Relaxed structures from a DFT study of PtCl2(CO)2 adsorbed on Si-terminated PtSi(011) (axes b < a < c) precovered with 3.8 N(CH3)2 per nm²

They can include metastable forms and reference structures, such as a clean host or a free molecule. Learned potentials proposed many of the starting structures, and made any amorphous part.

A slab (C14Cl2H36N6O2Pt49Si48), relaxed in rev-vdW-DF2 with the first 48 atoms held:
157
Lattice="13.2958 0 0 -5.9615 11.8844 0 0 0 30" pbc="T T F"
Si 6.135 1.099 6
Si 12.101 1.52 6
Si 1.321 4.07 6
Si 7.286 4.491 6
Si -3.494 7.041 6
Si 2.472 7.462 6
Si 4.988 10.012 6
Si -2.342 10.433 6
Pt 3.877 0.831 6.859
Pt 8.06 2.352 6.859
Pt -0.938 3.802 6.859
Pt 3.245 5.323 6.859
Pt 7.544 6.773 6.859
Pt -1.569 8.294 6.859
Pt 2.729 9.744 6.859
Pt 6.912 11.265 6.859
Pt 10.164 0.376 7.21
Pt 1.167 1.826 7.21
Pt 5.35 3.347 7.21
Pt 9.648 4.797 7.21
Pt 0.535 6.318 7.21
Pt 4.834 7.768 7.21
Pt -4.279 9.289 7.21
Pt 0.019 10.739 7.21
Si 7.906 0.108 8.069
Si 10.422 2.658 8.069
Si 3.091 3.079 8.069
Si 5.607 5.629 8.069
Si -1.723 6.051 8.069
Si 0.793 8.601 8.069
Si 6.758 9.022 8.069
Si -4.021 11.572 8.069
Si 4.608 0.151 9.099
Si 7.124 2.701 9.099
Si -0.206 3.122 9.099
Si 2.31 5.672 9.099
Si 8.275 6.093 9.099
Si -2.505 8.643 9.099
Si 3.461 9.065 9.099
Si 5.977 11.615 9.099
Pt 0.567 0.984 9.958
Pt 4.866 2.433 9.958
Pt 9.049 3.955 9.958
Pt 0.051 5.405 9.958
Pt 4.234 6.926 9.958
Pt 8.533 8.376 9.958
Pt -0.58 9.897 9.958
Pt 3.719 11.347 9.958
Pt 6.939 0.466 10.254
Pt 11.177 1.946 10.254
Pt 2.126 3.442 10.251
Pt 6.357 4.915 10.255
Pt -2.69 6.408 10.261
Pt 1.558 7.9 10.282
Pt 5.785 9.383 10.263
Pt -3.281 10.871 10.281
Si 6.512 7.231 11.048
Si 2.863 1.297 11.077
Si 8.939 1.635 11.079
Si -1.961 4.262 11.072
Si 4.118 4.616 11.091
Si -0.684 7.585 11.072
Si 1.716 10.209 11.095
Si 7.761 10.57 11.104
Si -0.466 1.194 12.302
Si 5.503 1.634 12.297
Si 8.041 4.139 12.296
Si 0.696 4.618 12.294
Si 3.219 7.151 12.302
Si 9.209 7.552 12.253
Si -1.605 10.108 12.27
Si 4.373 10.525 12.316
Pt 1.529 2.41 12.992
Pt 0.359 11.294 13.011
Pt 10.489 0.941 13.056
Pt 7.809 1.874 13.148
Pt -1.235 3.382 13.147
Pt 5.679 3.93 13.073
Pt 10.016 5.337 13.052
Pt 7.252 6.322 13.106
Pt 0.871 6.899 13.099
Pt -1.81 7.829 13.133
Pt 5.224 8.315 13.053
Pt -3.927 9.867 13.075
Pt 3.574 0.431 13.192
Pt 3.01 4.875 13.182
Pt 2.427 9.334 13.205
Pt 6.702 10.798 13.239
Si 7.516 8.585 14.045
Si 1.328 0.177 14.087
Si 9.82 3.093 14.128
Si -1.06 5.715 14.137
Si 5.007 6.083 14.127
Si 0.161 9.076 14.143
Si 3.737 2.73 14.164
Si 2.581 11.633 14.167
H -1.899 10.442 15.589
H 3.52 7.845 15.736
H 4.774 0.712 15.832
N 9.66 3.15 15.843
H 0.941 4.648 15.765
H 8.204 4.655 15.824
N -0.944 5.564 15.848
N 4.877 6.252 15.84
N -0.2 9.207 15.829
H 7.039 1.298 15.9
N 3.849 2.597 15.883
N 2.483 11.613 15.89
C 0.97 0.695 15.974
Cl 8.07 8.042 16.024
H 11.272 1.821 16.117
H -2.942 6.18 16.125
H 3.609 9.867 16.186
Cl 6.009 10.783 16.246
H 3.082 4.513 16.32
H 5.971 4.523 16.325
C -1.442 9.779 16.334
O 0.799 1.803 16.361
H 1.359 7.9 16.388
C 4.303 1.395 16.549
C 8.58 3.869 16.493
C 0.174 4.909 16.505
C 4.162 7.343 16.473
C 7.432 0.515 16.565
H -2.183 8.994 16.583
C 10.46 2.28 16.696
C -2.082 5.827 16.712
H 7.737 3.209 16.761
C 3.266 3.55 16.815
C 5.724 5.503 16.755
C 0.435 8.327 16.797
C 3.002 10.573 16.756
H 4.857 8.092 16.898
H 0.634 11.749 16.878
H 3.466 0.863 17.03
H -0.151 3.979 17
H 6.658 6.048 16.979
H 9.865 1.464 17.135
H -0.231 7.502 17.076
H 2.32 3.169 17.232
H 2.174 10.028 17.231
Pt -5.248 10.998 17.25
H 5.032 1.648 17.343
H -2.369 4.915 17.256
H 0.635 5.563 17.269
H 3.524 6.958 17.293
H -1.238 10.358 17.252
H 8.933 4.351 17.422
H 7.843 0.994 17.473
H 10.91 2.861 17.523
H -1.846 6.599 17.47
H 3.632 11.002 17.556
H 3.958 3.712 17.656
H 5.193 5.346 17.707
H 0.675 8.886 17.72
C -3.811 11.16 18.39
O -2.978 11.253 19.186

A slab (C14Cl2H36N6O2Pt49Si48), relaxed in rev-vdW-DF2 with the first 48 atoms held:
157
Lattice="13.2958 0 0 -5.9615 11.8844 0 0 0 30" pbc="T T F"
Si 6.135 1.099 6
Si 12.101 1.52 6
Si 1.321 4.07 6
Si 7.286 4.491 6
Si -3.494 7.041 6
Si 2.472 7.462 6
Si 4.988 10.012 6
Si -2.342 10.433 6
Pt 3.877 0.831 6.859
Pt 8.06 2.352 6.859
Pt -0.938 3.802 6.859
Pt 3.245 5.323 6.859
Pt 7.544 6.773 6.859
Pt -1.569 8.294 6.859
Pt 2.729 9.744 6.859
Pt 6.912 11.265 6.859
Pt 10.164 0.376 7.21
Pt 1.167 1.826 7.21
Pt 5.35 3.347 7.21
Pt 9.648 4.797 7.21
Pt 0.535 6.318 7.21
Pt 4.834 7.768 7.21
Pt -4.279 9.289 7.21
Pt 0.019 10.739 7.21
Si 7.906 0.108 8.069
Si 10.422 2.658 8.069
Si 3.091 3.079 8.069
Si 5.607 5.629 8.069
Si -1.723 6.051 8.069
Si 0.793 8.601 8.069
Si 6.758 9.022 8.069
Si -4.021 11.572 8.069
Si 4.608 0.151 9.099
Si 7.124 2.701 9.099
Si -0.206 3.122 9.099
Si 2.31 5.672 9.099
Si 8.275 6.093 9.099
Si -2.505 8.643 9.099
Si 3.461 9.065 9.099
Si 5.977 11.615 9.099
Pt 0.567 0.984 9.958
Pt 4.866 2.433 9.958
Pt 9.049 3.955 9.958
Pt 0.051 5.405 9.958
Pt 4.234 6.926 9.958
Pt 8.533 8.376 9.958
Pt -0.58 9.897 9.958
Pt 3.719 11.347 9.958
Pt -2.699 6.409 10.229
Pt 6.942 0.474 10.283
Pt 11.174 1.96 10.273
Pt 2.125 3.436 10.261
Pt 6.361 4.93 10.28
Pt 1.549 7.894 10.304
Pt 5.793 9.376 10.272
Pt -3.262 10.871 10.26
Si 2.86 1.298 11.082
Si 8.938 1.639 11.104
Si -1.948 4.269 11.071
Si 4.116 4.617 11.084
Si 6.507 7.237 11.102
Si -0.7 7.587 11.074
Si 1.704 10.213 11.08
Si 7.794 10.555 11.059
Si -0.451 1.213 12.269
Si 5.524 1.611 12.293
Si 7.997 4.163 12.27
Si 0.708 4.612 12.294
Si 3.216 7.125 12.307
Si 9.164 7.59 12.275
Si -1.596 10.149 12.3
Si 4.37 10.539 12.293
Pt 1.558 2.41 13.046
Pt 9.992 5.375 12.967
Pt 10.525 0.958 13.077
Pt 5.686 3.916 13.073
Pt 0.854 6.907 13.145
Pt -1.831 7.866 13.12
Pt 5.198 8.303 13.103
Pt -3.956 9.904 13.058
Pt 6.667 10.759 13.123
Pt 0.402 11.302 13.072
Pt 3.543 0.421 13.171
Pt 7.85 1.874 13.225
Pt -1.241 3.399 13.186
Pt 3.012 4.847 13.168
Pt 7.224 6.355 13.196
Pt 2.44 9.323 13.157
Si 9.783 3.158 14.032
Si 1.186 0.217 14.093
Si -1.081 5.694 14.091
Si 3.85 2.692 14.17
Si 4.963 6.072 14.164
Si 7.535 8.633 14.163
Si 0.174 9.087 14.157
Si 2.654 11.588 14.187
H 2.907 7.465 15.546
H 6.34 2.943 15.554
H 4.064 9.522 15.602
N 0.523 0.601 15.663
H 1.249 2.603 15.745
H -1.076 11.123 15.665
N 4.336 2.296 15.798
N 4.551 6.176 15.845
N 8.009 8.462 15.816
H -0.512 2.434 15.854
N -0.088 9.273 15.851
H -4.018 10.159 15.892
N 3.016 11.344 15.854
C -1.714 5.843 15.966
H 7.075 6.598 16.037
H 6.79 10.666 15.966
H 11.772 0.269 16.064
H 6.146 1.259 16.091
C 0.453 1.967 16.154
C 5.741 2.28 16.191
Cl 9.371 3.704 16.195
H 2.686 1.055 16.346
C 3.306 6.774 16.299
O -2.233 6.895 16.256
H 0.684 7.378 16.346
C 6.796 11.709 16.304
H 8.2 1.324 16.445
C 3.676 10.17 16.4
C -0.725 10.434 16.446
H 6.048 4.848 16.516
H 2.541 5.997 16.494
C -4.35 9.326 16.524
C 7.627 7.326 16.638
C 3.516 1.608 16.796
C 0.329 8.293 16.839
H -3.462 8.746 16.816
C 8.678 0.443 16.884
C 5.111 5.299 16.86
H 8.527 6.829 17.04
H 2.978 9.583 17.022
H 4.517 10.476 17.048
H 4.404 4.489 17.116
H -1.59 10.127 17.062
H -0.017 10.976 17.1
H 5.853 2.596 17.243
Pt -1.808 4.268 17.248
H 3.476 7.327 17.24
H 4.135 0.877 17.339
H 0.493 1.968 17.257
H 9.594 0.775 17.402
H -4.819 9.736 17.437
H 6.921 11.741 17.4
H 3.113 2.318 17.541
H 6.994 7.647 17.488
H -0.509 8.03 17.505
H 1.148 8.693 17.466
H 7.993 0.016 17.643
H 5.32 5.876 17.779
C -0.226 4.76 18.035
O 0.769 5.024 18.548
Cl 11.124 2.443 18.793

A slab (C14Cl2H36N6O2Pt49Si48), relaxed in rev-vdW-DF2 with the first 48 atoms held:
157
Lattice="13.2958 0 0 -5.9615 11.8844 0 0 0 30" pbc="T T F"
Si 6.135 1.099 6
Si 12.101 1.52 6
Si 1.321 4.07 6
Si 7.286 4.491 6
Si -3.494 7.041 6
Si 2.472 7.462 6
Si 4.988 10.012 6
Si -2.342 10.433 6
Pt 3.877 0.831 6.859
Pt 8.06 2.352 6.859
Pt -0.938 3.802 6.859
Pt 3.245 5.323 6.859
Pt 7.544 6.773 6.859
Pt -1.569 8.294 6.859
Pt 2.729 9.744 6.859
Pt 6.912 11.265 6.859
Pt 10.164 0.376 7.21
Pt 1.167 1.826 7.21
Pt 5.35 3.347 7.21
Pt 9.648 4.797 7.21
Pt 0.535 6.318 7.21
Pt 4.834 7.768 7.21
Pt -4.279 9.289 7.21
Pt 0.019 10.739 7.21
Si 7.906 0.108 8.069
Si 10.422 2.658 8.069
Si 3.091 3.079 8.069
Si 5.607 5.629 8.069
Si -1.723 6.051 8.069
Si 0.793 8.601 8.069
Si 6.758 9.022 8.069
Si -4.021 11.572 8.069
Si 4.608 0.151 9.099
Si 7.124 2.701 9.099
Si -0.206 3.122 9.099
Si 2.31 5.672 9.099
Si 8.275 6.093 9.099
Si -2.505 8.643 9.099
Si 3.461 9.065 9.099
Si 5.977 11.615 9.099
Pt 0.567 0.984 9.958
Pt 4.866 2.433 9.958
Pt 9.049 3.955 9.958
Pt 0.051 5.405 9.958
Pt 4.234 6.926 9.958
Pt 8.533 8.376 9.958
Pt -0.58 9.897 9.958
Pt 3.719 11.347 9.958
Pt 6.94 0.479 10.245
Pt 11.176 1.946 10.254
Pt 2.128 3.444 10.273
Pt 6.364 4.926 10.271
Pt -2.693 6.409 10.258
Pt 1.549 7.895 10.285
Pt 5.796 9.383 10.28
Pt -3.276 10.867 10.264
Si 1.721 10.213 11.046
Si 2.852 1.296 11.082
Si 8.94 1.644 11.088
Si -1.967 4.263 11.075
Si 4.121 4.619 11.087
Si 6.506 7.234 11.089
Si -0.693 7.578 11.081
Si 7.777 10.565 11.106
Si -0.445 1.2 12.308
Si 5.503 1.637 12.284
Si 8.028 4.155 12.296
Si 0.692 4.62 12.301
Si 3.221 7.146 12.297
Si 9.178 7.558 12.275
Si -1.626 10.124 12.257
Si 4.388 10.525 12.305
Pt 0.384 11.307 12.947
Pt 10.509 0.938 13.066
Pt 1.545 2.417 13.066
Pt -1.242 3.381 13.147
Pt 5.683 3.921 13.063
Pt 10.005 5.348 13.057
Pt 0.845 6.908 13.136
Pt -1.826 7.834 13.142
Pt 5.204 8.325 13.098
Pt 2.416 9.326 13.134
Pt -3.94 9.883 13.066
Pt 3.563 0.433 13.178
Pt 7.831 1.867 13.176
Pt 3.004 4.888 13.175
Pt 7.216 6.34 13.175
Pt 6.688 10.8 13.235
Si 1.3 0.167 14.108
Si 9.796 3.099 14.111
Si -1.075 5.698 14.142
Si 7.502 8.622 14.091
Si 0.119 9.138 14.09
Si 2.609 11.588 14.145
Si 3.781 2.751 14.16
Si 4.96 6.061 14.186
H -0.26 11.648 15.499
H 6.085 1.971 15.628
H 2.684 6.875 15.696
H 3.536 9.332 15.673
N -0.314 9.556 15.71
N 9.639 3.141 15.826
H 7.773 4.083 15.787
H 1.096 4.944 15.76
N 2.698 11.263 15.837
N 4.076 2.573 15.854
N -0.93 5.477 15.852
N 4.684 6.213 15.884
H -1.858 10.996 15.945
C 0.821 0.691 15.968
Cl 8.241 8.161 16.021
C -0.763 10.878 16.094
H -2.916 6.061 16.237
H 10.792 1.411 16.303
O 0.446 1.778 16.266
H 8.086 1.308 16.416
C 5.391 2.309 16.41
H 2.193 3.321 16.407
H 6.685 5.802 16.401
H -0.352 7.574 16.363
C 2.94 9.932 16.376
C 8.556 3.822 16.513
C 0.307 5.101 16.509
C 3.432 6.66 16.473
C 10.654 2.454 16.633
H 11.635 2.945 16.566
H 1.99 9.404 16.574
C -0.685 8.561 16.695
C -2.028 5.7 16.775
H -1.781 8.537 16.843
C 8.286 0.33 16.865
C 3.143 3.037 16.865
H 5.808 3.224 16.866
C 5.743 6.101 16.874
H 8.874 4.752 17.015
Cl 5.975 10.644 16.997
H 0.18 4.173 17.093
H 3.601 7.57 17.072
H 5.33 1.538 17.198
H 0.642 5.895 17.206
H 3.019 5.892 17.15
H -0.545 11.04 17.163
H 8.105 3.172 17.284
H -2.28 4.779 17.32
H 3.505 10.014 17.318
H 3.559 3.91 17.4
H 5.91 7.07 17.381
Pt -5.141 11.128 17.408
H 1.417 11.879 17.4
H -1.751 6.454 17.532
H 9.095 0.431 17.608
H 2.946 2.253 17.616
H 5.476 5.354 17.645
H 10.339 2.44 17.687
H -0.214 8.795 17.669
C -3.485 11.47 18.14
O -2.506 11.695 18.714

A slab (C14Cl2H36N6O2Pt49Si48), relaxed in rev-vdW-DF2 with the first 48 atoms held:
157
Lattice="13.2958 0 0 -5.9615 11.8844 0 0 0 30" pbc="T T F"
Si 6.135 1.099 6
Si 12.101 1.52 6
Si 1.321 4.07 6
Si 7.286 4.491 6
Si -3.494 7.041 6
Si 2.472 7.462 6
Si 4.988 10.012 6
Si -2.342 10.433 6
Pt 3.877 0.831 6.859
Pt 8.06 2.352 6.859
Pt -0.938 3.802 6.859
Pt 3.245 5.323 6.859
Pt 7.544 6.773 6.859
Pt -1.569 8.294 6.859
Pt 2.729 9.744 6.859
Pt 6.912 11.265 6.859
Pt 10.164 0.376 7.21
Pt 1.167 1.826 7.21
Pt 5.35 3.347 7.21
Pt 9.648 4.797 7.21
Pt 0.535 6.318 7.21
Pt 4.834 7.768 7.21
Pt -4.279 9.289 7.21
Pt 0.019 10.739 7.21
Si 7.906 0.108 8.069
Si 10.422 2.658 8.069
Si 3.091 3.079 8.069
Si 5.607 5.629 8.069
Si -1.723 6.051 8.069
Si 0.793 8.601 8.069
Si 6.758 9.022 8.069
Si -4.021 11.572 8.069
Si 4.608 0.151 9.099
Si 7.124 2.701 9.099
Si -0.206 3.122 9.099
Si 2.31 5.672 9.099
Si 8.275 6.093 9.099
Si -2.505 8.643 9.099
Si 3.461 9.065 9.099
Si 5.977 11.615 9.099
Pt 0.567 0.984 9.958
Pt 4.866 2.433 9.958
Pt 9.049 3.955 9.958
Pt 0.051 5.405 9.958
Pt 4.234 6.926 9.958
Pt 8.533 8.376 9.958
Pt -0.58 9.897 9.958
Pt 3.719 11.347 9.958
Pt 6.937 0.474 10.261
Pt 11.177 1.949 10.252
Pt 2.127 3.446 10.264
Pt 6.362 4.924 10.266
Pt -2.696 6.406 10.252
Pt 1.553 7.892 10.277
Pt 5.796 9.381 10.278
Pt -3.277 10.868 10.261
Si 2.856 1.296 11.068
Si 8.937 1.646 11.086
Si -1.964 4.264 11.078
Si 4.122 4.616 11.092
Si 6.508 7.232 11.09
Si -0.689 7.579 11.07
Si 1.709 10.211 11.056
Si 7.775 10.566 11.107
Si -0.451 1.194 12.304
Si 5.508 1.62 12.291
Si 8.027 4.15 12.303
Si 0.693 4.609 12.299
Si 3.231 7.132 12.3
Si 9.175 7.554 12.275
Si -1.604 10.108 12.266
Si 4.385 10.518 12.303
Pt 10.507 0.942 13.04
Pt 1.536 2.404 13.023
Pt 10.001 5.341 13.047
Pt -3.937 9.877 13.048
Pt 0.373 11.289 13.02
Pt 5.688 3.91 13.06
Pt 0.861 6.89 13.111
Pt -1.823 7.828 13.122
Pt 5.209 8.32 13.097
Pt 2.414 9.312 13.124
Pt 3.564 0.414 13.158
Pt 7.827 1.868 13.177
Pt -1.244 3.384 13.156
Pt 3.013 4.868 13.187
Pt 7.223 6.339 13.179
Pt 6.687 10.803 13.241
Si 1.309 0.163 14.117
Si 3.75 2.71 14.14
Si 9.803 3.088 14.136
Si -1.071 5.716 14.138
Si 7.499 8.634 14.09
Si 0.145 9.077 14.123
Si 2.633 11.602 14.111
Si 4.978 6.042 14.181
H 5.627 1.153 15.541
H -1.617 10.859 15.515
H 2.755 6.807 15.725
H 4.163 9.654 15.687
N 3.988 2.443 15.831
H 7.718 3.942 15.836
N -0.233 9.282 15.797
N 2.847 11.307 15.798
N 9.646 3.112 15.853
H 0.944 4.924 15.927
N -1.023 5.627 15.858
N 4.749 6.165 15.889
C 0.981 0.785 15.997
H -3.066 6.131 15.999
H 11.534 2.209 16.109
Cl 8.183 8.292 16.051
H 2.491 9.244 16.143
O 0.708 1.918 16.231
C 5.197 1.799 16.317
H 6.777 5.808 16.322
C 3.285 9.995 16.254
C -1.31 10.133 16.281
H 7.728 1.115 16.394
H 2.52 3.83 16.401
H 0.974 7.676 16.424
C 3.523 6.652 16.496
H 5.954 2.553 16.604
C 8.509 3.681 16.553
C 0.09 5.066 16.603
H -2.199 9.537 16.563
C 10.628 2.427 16.689
C -2.207 5.917 16.651
C 8.001 0.127 16.78
C 3.332 3.246 16.846
C 5.843 6.052 16.84
C 0.288 8.421 16.842
H -0.167 4.088 17.041
H 3.708 7.605 17.021
H 1.11 11.462 17.018
H 10.245 1.469 17.075
H 8.782 4.593 17.115
H 4.979 1.184 17.204
H 3.131 5.936 17.24
H -0.97 10.687 17.172
H 8.092 2.963 17.281
H 4.05 3.937 17.322
H -2.456 5.066 17.302
H -2.054 6.797 17.303
H 3.567 10.054 17.318
Cl 6.092 10.862 17.275
H 0.401 5.737 17.424
H 5.993 7.005 17.378
H -0.528 7.892 17.358
Pt -5.015 11.348 17.55
H 2.9 2.608 17.637
H 10.914 3.055 17.551
H 5.636 5.264 17.589
H 0.828 9.015 17.604
H 8.57 0.256 17.718
C -3.363 11.721 18.269
O 3.561 0.087 18.861

A slab (C14Cl2H36N6O2Pt49Si48), relaxed in rev-vdW-DF2 with the first 48 atoms held:
157
Lattice="13.2958 0 0 -5.9615 11.8844 0 0 0 30" pbc="T T F"
Si 6.135 1.099 6
Si 12.101 1.52 6
Si 1.321 4.07 6
Si 7.286 4.491 6
Si -3.494 7.041 6
Si 2.472 7.462 6
Si 4.988 10.012 6
Si -2.342 10.433 6
Pt 3.877 0.831 6.859
Pt 8.06 2.352 6.859
Pt -0.938 3.802 6.859
Pt 3.245 5.323 6.859
Pt 7.544 6.773 6.859
Pt -1.569 8.294 6.859
Pt 2.729 9.744 6.859
Pt 6.912 11.265 6.859
Pt 10.164 0.376 7.21
Pt 1.167 1.826 7.21
Pt 5.35 3.347 7.21
Pt 9.648 4.797 7.21
Pt 0.535 6.318 7.21
Pt 4.834 7.768 7.21
Pt -4.279 9.289 7.21
Pt 0.019 10.739 7.21
Si 7.906 0.108 8.069
Si 10.422 2.658 8.069
Si 3.091 3.079 8.069
Si 5.607 5.629 8.069
Si -1.723 6.051 8.069
Si 0.793 8.601 8.069
Si 6.758 9.022 8.069
Si -4.021 11.572 8.069
Si 4.608 0.151 9.099
Si 7.124 2.701 9.099
Si -0.206 3.122 9.099
Si 2.31 5.672 9.099
Si 8.275 6.093 9.099
Si -2.505 8.643 9.099
Si 3.461 9.065 9.099
Si 5.977 11.615 9.099
Pt 0.567 0.984 9.958
Pt 4.866 2.433 9.958
Pt 9.049 3.955 9.958
Pt 0.051 5.405 9.958
Pt 4.234 6.926 9.958
Pt 8.533 8.376 9.958
Pt -0.58 9.897 9.958
Pt 3.719 11.347 9.958
Pt 6.942 0.459 10.245
Pt 6.357 4.926 10.244
Pt 11.183 1.957 10.264
Pt 2.124 3.45 10.275
Pt -2.684 6.412 10.293
Pt 1.554 7.9 10.272
Pt 5.792 9.386 10.267
Pt -3.275 10.871 10.296
Si 2.852 1.301 11.067
Si 8.945 1.625 11.073
Si -1.957 4.265 11.09
Si 4.125 4.619 11.113
Si 6.503 7.239 11.083
Si -0.692 7.596 11.079
Si 1.704 10.21 11.111
Si 7.78 10.558 11.098
Si -0.461 1.212 12.289
Si 5.505 1.628 12.281
Si 8.062 4.179 12.292
Si 0.714 4.59 12.285
Si 3.231 7.144 12.283
Si 9.195 7.58 12.303
Si -1.614 10.117 12.289
Si 4.374 10.544 12.285
Pt 1.527 2.386 13.049
Pt 5.718 3.927 13.031
Pt 0.885 6.882 13.04
Pt 0.368 11.31 13.023
Pt 10.505 0.972 13.092
Pt 7.81 1.874 13.126
Pt 10.033 5.37 13.133
Pt 7.248 6.347 13.142
Pt 5.205 8.346 13.083
Pt -3.959 9.874 13.144
Pt 3.562 0.419 13.161
Pt -1.236 3.4 13.18
Pt 3.026 4.849 13.221
Pt -1.791 7.854 13.181
Pt 2.427 9.321 13.205
Pt 6.672 10.827 13.181
Si 9.79 3.121 14.113
Si 4.969 6.087 14.097
Si 7.433 8.678 14.137
Si 2.636 11.612 14.09
Si 1.311 0.199 14.168
Si 3.764 2.695 14.156
Si -0.988 5.729 14.167
Si 0.181 9.025 14.153
H 4.624 0.491 15.722
H 0.341 2.417 15.688
H 8.018 4.713 15.688
H 1.395 5.971 15.714
N 9.374 3.102 15.795
H -3.74 7.698 15.753
N 7.548 8.337 15.831
H -2.094 9.274 15.791
N 1.062 0.442 15.861
N 4.053 2.517 15.852
N -0.674 5.604 15.863
N 0.005 9.186 15.861
H 10.588 1.419 16.173
H 5.527 8.825 16.184
H 2.085 9.187 16.235
H 3.533 4.51 16.3
H 10.597 5.276 16.321
H -4.2 10.406 16.34
C 4.646 1.325 16.439
C 8.29 3.887 16.36
C 0.532 1.655 16.457
H 7.386 3.266 16.522
C 0.641 5.71 16.469
C 8.719 7.757 16.463
C -1.278 9.328 16.524
C 9.761 1.982 16.629
H 5.701 1.496 16.734
C 6.356 8.282 16.66
C 1.142 9.46 16.729
H 8.922 1.279 16.798
C 4.022 3.645 16.768
C -1.722 5.294 16.818
H 8.505 6.734 16.825
H 6.027 7.236 16.835
C -4.67 11.268 16.829
H 0.935 4.754 16.945
H -0.417 1.447 16.99
H 1.2 10.529 17.012
H 5.041 3.95 17.079
H -1.347 10.299 17.052
H 1.252 2.071 17.188
H 0.643 6.495 17.249
H 4.085 1.026 17.345
H -1.559 4.307 17.296
H 8.591 4.305 17.34
H 9.035 8.36 17.337
H -1.426 8.526 17.274
H 7.681 10.933 17.296
H 10.092 2.349 17.623
H -1.744 6.059 17.618
H 6.557 8.747 17.642
H -3.996 11.628 17.631
H 3.457 3.376 17.68
H 1.056 8.872 17.662
Cl 4.321 10.743 18.26
Cl 7.685 0.411 19.547
Pt 9.968 0.452 19.902
C 11.842 0.413 20.088
O 12.984 0.378 20.178
C 9.604 1.745 21.222
O 9.362 2.53 22.021

A slab (C14Cl2H36N6O2Pt49Si48), relaxed in rev-vdW-DF2 with the first 48 atoms held:
157
Lattice="13.2958 0 0 -5.9615 11.8844 0 0 0 30" pbc="T T F"
Si 6.135 1.099 6
Si 12.101 1.52 6
Si 1.321 4.07 6
Si 7.286 4.491 6
Si -3.494 7.041 6
Si 2.472 7.462 6
Si 4.988 10.012 6
Si -2.342 10.433 6
Pt 3.877 0.831 6.859
Pt 8.06 2.352 6.859
Pt -0.938 3.802 6.859
Pt 3.245 5.323 6.859
Pt 7.544 6.773 6.859
Pt -1.569 8.294 6.859
Pt 2.729 9.744 6.859
Pt 6.912 11.265 6.859
Pt 10.164 0.376 7.21
Pt 1.167 1.826 7.21
Pt 5.35 3.347 7.21
Pt 9.648 4.797 7.21
Pt 0.535 6.318 7.21
Pt 4.834 7.768 7.21
Pt -4.279 9.289 7.21
Pt 0.019 10.739 7.21
Si 7.906 0.108 8.069
Si 10.422 2.658 8.069
Si 3.091 3.079 8.069
Si 5.607 5.629 8.069
Si -1.723 6.051 8.069
Si 0.793 8.601 8.069
Si 6.758 9.022 8.069
Si -4.021 11.572 8.069
Si 4.608 0.151 9.099
Si 7.124 2.701 9.099
Si -0.206 3.122 9.099
Si 2.31 5.672 9.099
Si 8.275 6.093 9.099
Si -2.505 8.643 9.099
Si 3.461 9.065 9.099
Si 5.977 11.615 9.099
Pt 0.567 0.984 9.958
Pt 4.866 2.433 9.958
Pt 9.049 3.955 9.958
Pt 0.051 5.405 9.958
Pt 4.234 6.926 9.958
Pt 8.533 8.376 9.958
Pt -0.58 9.897 9.958
Pt 3.719 11.347 9.958
Pt 2.116 3.427 10.248
Pt 1.537 7.896 10.241
Pt 5.787 9.396 10.238
Pt 6.961 0.439 10.328
Pt 11.19 1.965 10.274
Pt 6.341 4.932 10.262
Pt -2.678 6.417 10.263
Pt -3.267 10.873 10.288
Si 6.513 7.247 11.047
Si 2.867 1.297 11.083
Si 8.95 1.639 11.064
Si -1.948 4.274 11.099
Si 4.085 4.621 11.13
Si -0.713 7.631 11.097
Si 7.786 10.564 11.082
Si 1.702 10.169 11.175
Si -0.435 1.228 12.287
Si 5.544 1.578 12.271
Si 8.094 4.15 12.266
Si 0.754 4.606 12.283
Si 3.228 7.208 12.251
Si 9.211 7.603 12.272
Si -1.588 10.164 12.284
Si 4.387 10.555 12.295
Pt 0.887 6.945 12.917
Pt 10.524 0.97 13.039
Pt 1.572 2.409 13.034
Pt 5.743 3.887 13.018
Pt 5.3 8.357 12.984
Pt 10.035 5.382 13.056
Pt 7.296 6.312 13.079
Pt -3.948 9.904 13.128
Pt 3.572 0.449 13.201
Pt 7.846 1.89 13.152
Pt -1.223 3.414 13.213
Pt -1.832 7.918 13.194
Pt 6.693 10.818 13.172
Pt 0.382 11.287 13.217
Pt 3.084 4.89 13.269
Pt 2.476 9.403 13.258
Si -0.994 5.754 14.001
Si 5.055 6.134 13.992
Si 1.268 0.219 14.147
Si 7.501 8.641 14.108
Si 3.895 2.703 14.181
Si 9.805 3.088 14.15
Si 2.672 11.711 14.216
Si -0.251 9.315 14.547
H 9.459 7.073 15.556
Pt 1.023 7.506 15.585
Cl 3.395 8.533 15.583
H 11.006 0.303 15.677
H 0.629 2.629 15.673
H 5.458 0.108 15.75
N 0.788 0.516 15.788
H 7.541 2.485 15.812
N 9.537 3.153 15.849
H 5.858 4.028 15.771
Cl 2.219 5.18 15.764
C -0.546 6.182 15.823
N 7.676 8.196 15.781
H -2.255 11.711 15.835
N 4.2 2.725 15.886
N -1.08 9.966 15.945
N 3.009 11.709 15.909
H -0.88 1.789 16.118
C 0.217 1.781 16.238
H -1.815 3.845 16.247
C 8.609 7.173 16.244
C -1.272 11.366 16.22
H 8.112 6.185 16.317
H 5.867 9.125 16.341
H -3.081 9.424 16.341
H -4.947 10.387 16.383
H 1.163 10.833 16.445
C 10.298 0.008 16.463
H 2.626 1.447 16.468
C 8.263 2.947 16.499
C 5.134 3.655 16.503
H -1.912 8.099 16.494
H 5.943 7.387 16.721
C 6.537 8.325 16.676
C -2.057 9.168 16.668
C 10.519 3.718 16.753
C -5.258 11.354 16.795
C 3.305 2.187 16.9
H 7.85 3.909 16.859
H 4.598 4.518 16.942
O -0.963 5.921 16.913
H 4.69 10.948 16.92
C 2.066 11.243 16.909
H 10.197 4.699 17.142
H 10.293 0.786 17.249
H 8.988 7.439 17.248
H 7.006 11.248 17.175
H 0.449 1.935 17.306
H 5.68 3.139 17.311
H -1.258 11.532 17.314
H 8.383 2.287 17.379
H 2.71 2.999 17.353
C 0.909 8.09 17.397
H 2.523 10.447 17.52
H 7.725 0.181 17.586
H 10.675 3.045 17.618
H 3.895 1.708 17.701
H 6.889 8.556 17.698
H -4.607 11.602 17.657
H -1.98 9.359 17.756
O 0.791 8.487 18.467
